First-principles data

When VO2 (P21/c) is measured, the work function is 4.81 eV.
Task: estimate the r2SCAN+D3(BJ)-ATM result for the (001) surface of VO₂(B) (18.5 Å slab).
Answer: work function 5.05 eV

Task: estimate the PBE+D3(BJ) result for Nb₃WS₄Se₄ [Cm, #8].
Answer: volumetric mass density 6.386 g cm⁻³, average nearest-neighbor distance ⟨d_NN⟩ 2.486 Å, unit-cell parameter a 25.22 Å, length of lattice vector b 3.326 Å, lattice constant c 5.765 Å and conventional unit cell angle β 102.7 deg

Task: estimate the GGA-PBEsol result for neutral H in an interstitial position in dhcp Pd [P6₃/mmc, #194] (36-atom host supercell).
Answer: DOS near E_F (about ±0.4 eV) 1.711 states/eV per atom

Q: What does GGA-PBE give for CuO(101) surface [P4₂/mmc, #131] (5.1 Å slab)?
A: The DOS near E_F (about ±0.2 eV) is 0.665 states/eV per atom.